DFT results

the Nb-Au-Al compound NbAuAl in P6₃/mmc was studied in hybrid DFT (HSE06), where its density of electronic states g(E) within roughly 0.2 eV on either side of the Fermi level equals 0.385 states/eV per atom, its shear modulus (VRH average) equals 79.58 GPa, its E_Hill equals 206.9 GPa, its elastic stiffness constant C11 equals 293.2 GPa, its elastic stiffness constant C12 equals 142.4 GPa and its elastic stiffness constant C13 equals 106.6 GPa.
the Hf-Au-Al compound HfAuAl in P6̄m2 was studied in DFT (r2SCAN), where its density of electronic states g(E) within roughly 0.2 eV on either side of the Fermi level equals 0.441 states/eV per atom, its average Fermi velocity equals 5.553 10⁵ m/s and its energy relative to the F4̄3m phase equals 8.74 meV atom⁻¹.